With a mean-field microkinetic model on optB88-vdW//rev-vdW-DF2 (worse than guessing on published processes), we obtain for thermal ALD of Ru on Ru(10-15) from Ru(acac)2(CO)2, then H2 (doses: 10 Pa for 2 s then 100 Pa for 10 s, with 5 s purges, acac: acetylacetonate) (remark: this model missed its lab check; every site acts as a step edge in the model; the precursor already loosens a ligand as it lands; the model has no sink for the precursor's carbon, so any that stays limits growth; no growth of Ru, with solid C favoured; that may be false, as this functional puts deposition too far uphill; not yet steady) a net Ru growth per cycle at 200 °C of 0.023 atoms/nm². With a mean-field microkinetic model on r2SCAN+rVV10//rev-vdW-DF2 (worse than guessing on published processes), we obtain for RuSi growth by thermal ALD on CsCl-type RuSi(110) with Ru/Si termination (RuH2(PF3)4 pulsed first, SiH2I2 second) (doses: 10 Pa for 2 s then 100 Pa for 10 s, with 5 s purges) (remark: this model missed its lab check; growth from the precursor alone may be false; some by-products' volatility is assumed; unlimited, CVD-like growth from an endless supply of gas, off the film's composition) a net Ru growth per cycle at 300 °C of 2.7 atoms/nm² and a net Si growth per cycle at 300 °C of 4.0 atoms/nm².